DFT results

At the DD-PBE0 on HSE06 geometries level, the Li-Ag pair (Li(i)–Ag(Zn)) in wurtzite ZnO (P6_3mc) (charge +1, spin 1/2, about Cs symmetry, nucleus: Zn with 4 O at 1.95 to 1.99 Å, 2.97 Å from the atom with the most spin, mean of 2 alike) (remark: the isotropic part lacks core polarization) shows an isotropic hyperfine coupling constant of ⁶⁷Zn of -6.70 MHz and an axial component (A∥ − A_iso)/2 of the ⁶⁷Zn hyperfine tensor of -0.84 MHz.

At the DD-PBE0 on HSE06 geometries level, a Zn substitutional on Al (Zn(Al)) in wurtzite AlN (P6_3mc) (charge +1, spin 1, about Cs symmetry, nucleus: Zn with 4 N at 1.92 to 2.15 Å, part of the defect, 2.12 Å from the atom with the most spin) (remark: the isotropic part lacks core polarization) shows an isotropic hyperfine coupling constant of ⁶⁷Zn of -68.2 MHz and an axial component (A∥ − A_iso)/2 of the ⁶⁷Zn hyperfine tensor of -2.16 MHz.

At the PBEsol on HSE06 geometries level, Zn on Al's site next to Zn on Al's site in α-Al2O3 (R-3c) (charge +1, spin 3/2, about C1 symmetry, nucleus: Zn with 6 O at 1.92 to 2.08 Å, part of the defect, 1.99 Å from the atom with the most spin) (remark: the ground state is unsure; the isotropic part lacks core polarization) shows an isotropic hyperfine coupling constant of ⁶⁷Zn of -15.5 MHz and an axial component (A∥ − A_iso)/2 of the ⁶⁷Zn hyperfine tensor of -2.93 MHz.